First-principles data

At the HSE03 level, CoP2Ru (P2_1/m) shows a density of states within about 0.4 eV of the Fermi energy of 0.216 states/eV per atom.